Calculated properties

When Mn on Ga's site next to Sn on Ga's site in wurtzite GaN (P63mc) (in its lowest form at each charge) is calculated with HSE (remark: a doubtful electronic state; not checked against measurements), the ΔE_f (q = +1, E_F = E_VBM) at a hydrostatic volume change ΔV/V_0 = -1.5% is 149 meV, the ΔE_f (q = +1, E_F = E_VBM) at a hydrostatic volume change ΔV/V_0 = +1.5% is -144 meV, the strain-induced shift in formation energy under +2% in-plane biaxial strain on (001), q = +1, E_F = E_VBM is -330 meV, the E_form(ε = -1%) − E_form(ε = 0), uniaxial σ ∥ [100], q = +1, E_F = E_V, lowest-energy orientation is 95 meV and the E_form(ε = +1%) − E_form(ε = 0), uniaxial σ ∥ [100], q = +1, E_F = E_V, lowest-energy orientation is -67 meV.
When the band of the Ir-C stretch of CH2 bonded to C and Ir (mixed with the skeletal bend at CH bonded to two C, Ir and Pt; skeletal bend at C bonded to three C and Pt; one mode per cell) at the reacting site after the step Pt(MeCp)Me3 → C9H15Pt* + H* (Pt(MeCp)Me3 dissociates at a C-H bond of the ring's methyl) on bare Ir(111) surface (in-plane cell area of 1.0 nm²) is calculated with r2SCAN+rVV10 (remark: not checked against measurements; the product may have lower forms), the integrated IR absorption intensity per cell, polarised along the surface normal is 8.7 km/mol.
We ran HSE06 ΔSCF on r2SCAN+rVV10 geometries on a Cl atom (in Cl3Si; bonded to Si; one of 3 alike) of reacted SiCl4 (split into Cl3Si (on Ge) and Cl (on Si)) on bare Si₀.₅Ge₀.₅(100) slab with surface dimers buckled in a p(2 × 2) pattern (coverage 0.82 × 10¹⁴ cm⁻²) (remark: its lab check passed, but had no case like this; one random arrangement of the alloy; other products may be lower) and found that its BE(Cl 2p3/2) relative to E_vac of the surface prior to adsorption (single-line experimental calibration) is 204.70 eV.
When a Ga atom (bonded to 4 O; 3.97 Å from the defect) at interstitial H (charge -1; as a hydroxyl; nearest metals Ga at 2.5 Å, Zn at 2.6 Å, Ga at 2.7 Å, Zn at 2.8 Å and Ga at 3.0 Å) in amorphous GaZnO_x (Ga/Zn = 5/1) is calculated with LAK on r2SCAN geometries (remark: such values missed their lab check; a learned potential made the glass; metals trap two of the electrons), the gallium-71 quadrupolar coupling C_Q is 29.0 MHz.
We ran TASK on WNi4 (I4/m) (remark: not checked against measurements) and found that its a-axis ρ₀λ figure of merit in the constant-mean-free-path approximation is 15.4 ×10⁻¹⁶ Ω m², its c-axis ρ₀λ figure of merit in the constant-mean-free-path approximation is 8.66 ×10⁻¹⁶ Ω m² and its orientation-averaged ρ₀λ figure of merit in the constant-mean-free-path approximation is 12.2 ×10⁻¹⁶ Ω m².
When thermal ALD of Mo5Si3 on Si-terminated Mo5Si3(110) from MoO2Cl2, then SiHCl3, then H2 (doses: 10 Pa for 2 s then 100 Pa for 10 s then 100 Pa for 10 s, with 5 s purges) is calculated with a mean-field microkinetic model on optB88-vdW//rev-vdW-DF2 (worse than guessing on published processes) (remark: this model missed its lab check; some by-products' volatility is assumed; saturation is unsure, as dense layers rebuild the surface; no growth of Mo5Si3, with solid SiO2 favoured; that may be false, as this functional puts deposition too far uphill), the net number of Mo atoms deposited per unit area per cycle at 400 °C is 0.00 atoms/nm² and the net number of Si atoms deposited per unit area per cycle at 400 °C is -0.011 atoms/nm².
When an In atom (bonded to 6 O; 3.55 Å from the defect) at interstitial H (charge -1; as H on metal; nearest metals Zn at 1.6 Å, In at 2.0 Å, In at 2.7 Å, Ga at 3.1 Å and In at 3.4 Å) in amorphous mixed oxide of indium, gallium and zinc in the atomic proportions 3:1:1 is calculated with HSE06 on r2SCAN geometries (remark: such values missed their lab check, which had only other elements; a learned potential made the glass; usually not the lowest form at this charge), the C_Q (e²qQ/h) of ¹¹⁵In is -208 MHz.
We ran DD-r2SCAN on a Mg–W defect pair (Mg(Hf)–W(Hf)) in HfZrO₄ (Pc, monoclinic) (chemically ordered alloy, most stable configuration at every charge state) (remark: not checked against measurements) and found that its relaxation volume in charge state -1 with the Fermi level at the valence band maximum is -2.9 Å³ and its ΔV_rel (q = -1, E_F = E_C) is -5.0 Å³.
When an ordered monolayer of the carboxylic acid C12H22O2 (R-COOH → RCOO* + ½ H2, R = undec-10-enyl) on pristine Ta(110) (3.72 molecules per square nanometre, with 2 in the computational cell) is calculated with optB88-vdW on rev-vdW-DF2 geometries (remark: not checked against measurements; noisy by about 0.05 eV), the work function of the surface without the monolayer is 4.99 eV.
When an Os atom occupying an Al lattice site (Os(Al)) in wurtzite AlN (total magnetic moment 2 μB for q = +3 and 1 μB for q = +2) is calculated with HSE, the (+3/+2) CTL above the VBM is 0.51 eV and the (+3/+2) CTL below the CBM is 5.09 eV.
When interstitial Pt in Ga3AlP4 (P-43m) (an ordered alloy) is calculated with r2SCAN with HSE06 band edges (remark: a lower state may be missing; spin-orbit coupling matters here, and is left out; less sure for a partly filled d or f shell), the (+1/0) CTL above the VBM is 0.54 eV and the (+1/0) CTL below the CBM is 1.74 eV.
We ran r2SCAN+rVV10 with HSE06 band edges on a Pd atom occupying an As lattice site (Pd(As)) in alpha-As₂Se₃ (Wyckoff 4e, CN = 3 (Se), ⟨d⟩ = 2.42 Å, μ = μ(pure element) for each species) (remark: not checked against measurements) and found that its formation energy ΔE_f with the Fermi level at the center of the bandgap is 0.90 eV and its stable charge state q at midgap E_F is 0.00 e.
When the reaction SiH3CH3* → CH3* + SiH3* on Ni-terminated δ-Ni2Si(100) (axes b < a < c) precovered with 2.9 PF3 per nm² (in-plane cell area 1.05 nm²) is calculated with harmonic transition-state theory on RPBE//rev-vdW-DF2 (remark: the barrier may be too high, as the path starts above the reactants' lowest state; the layer rearranges into a higher form than its reference, and a lower one may exist), the log10 of the reactive sticking coefficient at 300 °C, neglecting site blocking by the layer is -11.5.
We ran DD-RSH-CAM on K on Ga's site in GaAlSb2 (P-4m2) (an ordered alloy) (remark: spin-orbit coupling matters here, and is left out; a charge may not be stable) and found that its (0/-1) CTL above the VBM is 0.39 eV, its (0/-1) CTL below the CBM is 0.77 eV, its (-1/-2) CTL above the VBM is 0.56 eV and its (-1/-2) CTL below the CBM is 0.60 eV.
When a Ga atom (bonded to 4 O; 2.55 Å from the defect) at an O vacancy (charge +2; the missing O was bonded to 2 In and 1 Ga; nearest metals In at 1.6 Å, Ga at 2.6 Å, In at 2.6 Å, Ga at 3.1 Å and Ga at 3.6 Å) in amorphous InGaO_x (In/Ga = 1/2) is calculated with LAK on r2SCAN geometries (remark: such values missed their lab check; a learned potential made the glass; includes a lasting rearrangement of the glass), the gallium-71 quadrupolar coupling C_Q is 41.8 MHz.
When a wurtzite Al₀.₆₇Sc₀.₃₃N(0001) film sandwiched between Ti-terminated TiN(111) electrodes under short-circuit conditions (8 cation planes thick, ordered alloy with zigzag chains of the rarer cation, rock-salt TiN strained to fit the film, single domain, with Si in place of all the outermost cations at its top interface, polarized toward the top interface) is calculated with LDA on r2SCAN+rVV10 geometries (remark: not checked against measurements; the electrode is strained by up to 5.6%), the top-interface n-type SBH change from its stoichiometric value is 0.10 eV.
We ran LAK on r2SCAN geometries on a Ga atom (neighbours O at 1.85, 1.87, 1.91, 1.97 and 2.10 Å; nearest metal Zn at 2.71 Å; 2.73 Å from the defect) at interstitial H (charge +1; as a hydroxyl; nearest metals Zn at 2.4 Å, Ga at 2.7 Å, Zn at 2.8 Å, Ga at 2.8 Å and Zn at 2.9 Å) in reduced-density amorphous InGaZnO₄ (ρ = 5.53 g cm⁻³) (remark: such values missed their lab check; a learned potential made the glass; the sign means little, as η is near 1) and found that its gallium-71 quadrupolar coupling C_Q is -14.5 MHz and its asymmetry parameter of the nuclear quadrupole interaction is 0.95.
We ran PBEsol at r2SCAN's lattice on a F–vacancy defect pair (F(O)–Vac(Hf)) in zircon-type HfSiO₄ (charge -1, C1 symmetry, local vibrational mode: the 2nd highest of 3 found about its light atoms, mainly a stretch of Si-O, in a phonon gap) (remark: its lab check passed, but had no case like this) and found that its harmonic vibrational frequency is 751 1/cm.
When antipolar orthorhombic (Pbca) ZrO2 with Sr on 6.25% of the cation sites and Nb on 12.5% of the cation sites (stress-free, one quasi-random Zr26Nb4Sr2O64 cell) is calculated with HSE06 on r2SCAN+rVV10 geometries (remark: not checked against measurements), the energy above the polar orthorhombic phase (Pca2_1) is -0.4 meV per formula unit.
When the reaction O-Zr(NEtMe)3* + H → O-Zr(NEtMe)2(NMeCHMe)* + H2 (hydrogen abstraction by a radical; following O-H* + Zr(NEtMe)4 → O-Zr(NEtMe)3* + HNEtMe; the grafted Zr is bonded to one O and one OH of the surface) on hydroxylated α-cristobalite SiO₂(101) (single silanols, 4.9 OH/nm²) (in-plane supercell area of 1.63 nm²) is calculated with RPBE//r2SCAN+rVV10 (remark: not checked against measurements; the saddle may be that of another motion), the ΔE‡ relative to the adsorbed reactants is 0.03 eV, the TS energy relative to isolated reactants is 0.01 eV, the reverse barrier height measured from the adsorbed product state is 0.95 eV and the overall barrier E_b (biggest climb from any state to a downstream state, up to and including desorption) is 0.03 eV.
When polar orthorhombic (Pca21) Hf0.5Zr0.5O2 with N on 3.12% of the anion sites and compensating vacancies on 1.56% of the O sites ((111) film at 0% biaxial strain, one quasi-random Hf16Zr16O61N2 cell, single domain, axis 1 the long one and 3 along the polarization as counted from fluorite) is calculated with r2SCAN+rVV10 (remark: not checked against measurements), the C44 is 87 GPa, the C55 is 88 GPa and the C66 is 122 GPa.
When zinc blende ZnO with Li on 8.33% of the cation sites and Y on 8.33% of the cation sites (stress-free, one quasi-random Zn40Li4Y4O48 cell) is calculated with r2SCAN+rVV10 (remark: not checked against measurements), the a lattice parameter is 4.576 Å.
When AlCl₃ on NiAl(110) (Al/Ni termination) precovered by 1-dimethylamino-2-propoxide at 2.4 per nm² (1.64 nm² cell, dmap: 1-dimethylamino-2-propoxide) is calculated with r2SCAN+rVV10//rev-vdW-DF2 (remark: the same calculation in rev-vdW-DF2 missed its lab check on clean surfaces; the layer has a lower arrangement that the search missed), the surface binding energy of the adsorbate, E_b (negative if bound) is -2.21 eV.
We ran GGA-PBEsol on a supported Re_4 cluster on a single layer of WS₂ (most favorable adsorption geometry found, cluster unreacted with the surface) (remark: the same calculation in r2SCAN+rVV10 missed its lab check; rests on an intact structure that is metastable against reacting with the surface) and found that its formation energy per atom relative to the bulk metal is 3.70 eV, its energy released per atom on forming the adsorbed cluster from free gas-phase atoms (positive if exothermic) is 5.09 eV and its energy required to break up into separate 2- and 2-atom clusters on the surface is 5.88 eV.